- GeSi2C2Sn [P6_3mc], neutral antisite tin on the germanium sublattice, 36-atom supercell, referenced to the pure elements: DFT-LDA (remark: doubtful: it includes the strain energy of another functional's geometry) ΔEf 1.37 eV